First-principles data

Calculations on a bilayer of MoSSe (S-Mo-Se from the bottom) on WSe2 midway between AbA BcB and AbA CaC stacking (sites lettered from the bottom, anions in capitals, strained to a common lattice) with optB86b-vdW (remark: not checked against measurements) yield a Δφ (electrostatic potential in vacuum, above minus below) of 610.8 mV.

With HSE06-D3(BJ) on r²SCAN+rVV10 geometries, we obtain for a 4-layer stack of MoSe2 in AbA CaC AbA BaB stacking (sites lettered from the bottom, anions in capitals) (remark: not checked against measurements) a Δφ (electrostatic potential in vacuum, above minus below) of -0.9 mV and an out-of-plane dipole moment per unit area P_2D (positive upward) of -0.008 pC/m.